Ba2CaTaO6 (C2/m, No. 12) by MACE-MPA-0 (machine-learned potential) -> heat of formation -3.0 eV atom⁻¹